1. diffusion of the pair of substitutional Mo and a vacancy on Al sites along the Σ3 (112)[1-10] symmetric tilt grain boundary in L12 Al3Sc: GGA-PBEsol (remark: not checked against measurements) activation energy for migration along [1-10] 2.44 eV, activation energy for migration along [11-1] 2.43 eV, lowest activation energy for migration along the boundary minus that in the bulk 0.47 eV, migration barrier in the easiest direction minus the bulk's, plus the segregation energy -0.71 eV